First-principles data

With rev-vdW-DF2, we obtain for an ordered monolayer of the phosphonic acid C10H6F17O3P (R-PO(OH)2 → RPO3H* + ½ H2, R = 1H,1H,2H,2H-perfluorodecyl) on bare TiN(100) surface (packing density 3.2 molecules/nm², 2 per supercell) (remark: this kind of calculation missed its lab check; such changes were mostly too negative) a work function shift ΔΦ on coating of 1.59 eV.
Calculations on an ordered monolayer of the carboxylic acid C11H5F17O2 (R-COOH → RCOO* + ½ H2, R = 1H,1H,2H,2H-perfluorodecyl) on clean Mo(110) (packing density 2.38 molecules/nm², 1 per supercell) with r2SCAN+rVV10 on rev-vdW-DF2 geometries (remark: this kind of calculation missed its lab check; such changes were mostly too negative; a carboxylate has bent over, and binds through its carbon too) yield a work function shift ΔΦ on coating of 0.48 eV.
With r2SCAN+rVV10 on rev-vdW-DF2 geometries, we obtain for an ordered monolayer of the carboxylic acid C12H24O3 (R-COOH → RCOO* + ½ H2, R = 11-hydroxyundecyl) on clean W(110) (packing density 3.54 molecules/nm², 1 per supercell) (remark: this kind of calculation missed its lab check; such changes were mostly too negative; a carboxylate has bent over, and binds through its carbon too) a work function shift ΔΦ on coating of -1.85 eV.
Calculations on an ordered monolayer of the phosphonic acid C18H39O3P (R-PO(OH)2 → RPO3H* + H*, R = octadecyl, H* on a surface anion) on bare Cu₂O(111) surface (packing density 4.84 molecules/nm², 3 per supercell) with optB88-vdW on rev-vdW-DF2 geometries (remark: this kind of calculation missed its lab check; such changes were mostly too negative; a non-stoichiometric surface may be more stable; not every molecule is bonded to the surface; protons moved, so the layer isn't quite the equation's product; includes a rearrangement of the surface) yield a change in work function after coating, taken as the vacuum-level step with band bending neglected of -1.16 eV.
Calculations on an ordered monolayer of the thiol C12H26S (R-SH → RS* + ½ H2, R = dodecyl) on clean Ir(111) (packing density 5.24 molecules/nm², 1 per supercell) with rev-vdW-DF2 (remark: this kind of calculation missed its lab check; such changes were mostly too negative) yield a work function shift ΔΦ on coating of -2.37 eV.
Calculations on an ordered monolayer of the amine C12H27N (R-NH2 → RNH2*, R = dodecyl) on bare anatase TiO2(101) (3.45 molecules per nm², 2 per cell) with BEEF-vdW on rev-vdW-DF2 geometries (remark: this kind of calculation missed its lab check; such changes were mostly too negative) yield a change in work function after coating, taken as the vacuum-level step with band bending neglected of -2.25 eV.
Calculations on an ordered monolayer of the carboxylic acid C3H6O2 (R-COOH → RCOO* + ½ H2, R = ethyl) on clean Ru(0001) (packing density 5.29 molecules/nm², 1 per supercell) with BEEF-vdW on rev-vdW-DF2 geometries (remark: this kind of calculation missed its lab check; such changes were mostly too negative) yield a work function shift ΔΦ on coating of -1.63 eV.
With r2SCAN+rVV10 on rev-vdW-DF2 geometries, we obtain for an ordered monolayer of the phosphonic acid C12H27O3P (R-PO(OH)2 → RPO3H* + H*, R = dodecyl, H* on a surface anion) on WO₃(001) (monoclinic, clean surface) (packing density 1.84 molecules/nm², 1 per supercell) (remark: this kind of calculation missed its lab check; such changes were mostly too negative; protons moved, so the layer isn't quite the equation's product) a change in work function after coating, taken as the vacuum-level step with band bending neglected of -1.13 eV.
With rev-vdW-DF2, we obtain for an ordered monolayer of the thiol C18H38S (R-SH → RS* + ½ H2, R = octadecyl) on bare Au(111) (5.49 molecules per nm², 2 per cell) (remark: this kind of calculation missed its lab check; without the metal adatoms that real thiolates bind; such changes were mostly too negative; without the herringbone reconstruction) a work function shift ΔΦ on coating of -1.65 eV.
With r2SCAN+rVV10 on rev-vdW-DF2 geometries, we obtain for an ordered monolayer of the thiol C8H18S (R-SH → RS* + H*, R = octyl, H* on a surface anion) on clean α-Al₂O₃(0001) surface (packing density 2.56 molecules/nm², 1 per supercell) (remark: this kind of calculation missed its lab check; such changes were mostly too negative) a change in work function after coating, taken as the vacuum-level step with band bending neglected of 1.20 eV.
With r2SCAN+rVV10 on rev-vdW-DF2 geometries, we obtain for an ordered monolayer of the phosphonic acid C4H11O3P (R-PO(OH)2 → RPO3H* + ½ H2, R = butyl) on bare Cu(100) (3.94 molecules per nm², 1 per cell) (remark: this kind of calculation missed its lab check; such changes were mostly too negative) a work function shift ΔΦ on coating of -1.34 eV.
With r2SCAN+rVV10 on rev-vdW-DF2 geometries, we obtain for an ordered monolayer of the thiol C4H10S (R-SH → RS* + ½ H2, R = butyl) on clean Rh(111) (packing density 4.02 molecules/nm², 1 per supercell) (remark: this kind of calculation missed its lab check; such changes were mostly too negative) a work function shift ΔΦ on coating of -1.57 eV.
Calculations on an ordered monolayer of the thiol C12H26S (R-SH → RS* + H*, R = dodecyl, H* on a surface anion) on bare rutile SnO2(110) (packing density 3.11 molecules/nm², 2 per supercell) with rev-vdW-DF2 (remark: this kind of calculation missed its lab check; sensitive to the slab's thickness; such changes were mostly too negative) yield a change in work function after coating, taken as the vacuum-level step with band bending neglected of -1.43 eV.
Calculations on an ordered monolayer of the thiol C12H26S (R-SH → RS* + H*, R = dodecyl, H* on a surface anion) on HfO₂(001) (monoclinic, clean surface) (packing density 2.53 molecules/nm², 2 per supercell) with BEEF-vdW on rev-vdW-DF2 geometries (remark: this kind of calculation missed its lab check; such changes were mostly too negative; includes a rearrangement of the surface) yield a change in work function after coating, taken as the vacuum-level step with band bending neglected of -0.68 eV.
With optB88-vdW on rev-vdW-DF2 geometries, we obtain for an ordered monolayer of the alkene C20H40 (Si-H* + R-CH=CH2 → Si-CH2CH2R*, R = octadecyl) on Si(111), with one H on each top Si atom (3.91 molecules per nm², 2 per cell) (remark: this kind of calculation missed its lab check; such changes were mostly too negative) a change in work function after coating, taken as the vacuum-level step with band bending neglected of -0.75 eV.
With rev-vdW-DF2, we obtain for an ordered monolayer of the thiol C18H38S (R-SH → RS* + ½ H2, R = octadecyl) on clean Ag(111) (packing density 3.97 molecules/nm², 2 per supercell) (remark: this kind of calculation missed its lab check; without the metal adatoms that real thiolates bind; such changes were mostly too negative) a work function shift ΔΦ on coating of -0.77 eV.
Calculations on an ordered monolayer of the phosphonic acid C8H19O3P (R-PO(OH)2 → RPO3H* + H*, R = octyl, H* on a surface anion) on bare wurtzite ZnO(10-10) (packing density 3.98 molecules/nm², 2 per supercell) with optB88-vdW on rev-vdW-DF2 geometries (remark: this kind of calculation missed its lab check; such changes were mostly too negative; a proton has passed between the heads, so the equation gives their average form) yield a change in work function after coating, taken as the vacuum-level step with band bending neglected of -0.28 eV.
With r2SCAN+rVV10 on rev-vdW-DF2 geometries, we obtain for an ordered monolayer of the thiol C12H10S (R-SH → RS* + H*, R = biphenyl-4-yl, H* on a surface anion) on bare monoclinic ZrO2(-111) (2.25 molecules per nm², 1 per cell) (remark: this kind of calculation missed its lab check; such changes were mostly too negative) a change in work function after coating, taken as the vacuum-level step with band bending neglected of -0.48 eV.
Calculations on an ordered monolayer of the sulfonic acid C4H10O3S (R-SO3H → RSO3* + ½ H2, R = butyl) on bare Co(0001) (4.76 molecules per nm², 1 per cell) with r2SCAN+rVV10 on rev-vdW-DF2 geometries (remark: this kind of calculation missed its lab check; such changes were mostly too negative) yield a work function shift ΔΦ on coating of -0.78 eV.
Calculations on an ordered monolayer of the thiol C4H10S (R-SH → RS* + ½ H2, R = butyl) on clean Ni(111) (packing density 4.81 molecules/nm², 1 per supercell) with r2SCAN+rVV10 on rev-vdW-DF2 geometries (remark: this kind of calculation missed its lab check; such changes were mostly too negative) yield a work function shift ΔΦ on coating of -1.52 eV.
With r2SCAN+rVV10 on rev-vdW-DF2 geometries, we obtain for an ordered monolayer of the aminosilane C15H35NSi (O-H* + R-SiMe2(NMe2) → O-SiMe2R* + HNMe2, R = undecyl) on α-quartz SiO₂(0001) surface with a geminal silanol density of 9.7 nm⁻² (packing density 2.44 molecules/nm², 2 per supercell) (remark: this kind of calculation missed its lab check; such changes were mostly too negative) a change in work function after coating, taken as the vacuum-level step with band bending neglected of -0.65 eV.
With rev-vdW-DF2, we obtain for an ordered monolayer of the alkyne C20H38 (Ge-H* + R-C≡CH → Ge-CH=CHR*, R = octadecyl) on Ge(100)-(2×1), with one H on each dimer atom (3.13 molecules per nm², 1 per cell) (remark: this kind of calculation missed its lab check; such changes were mostly too negative) a change in work function after coating, taken as the vacuum-level step with band bending neglected of -0.77 eV.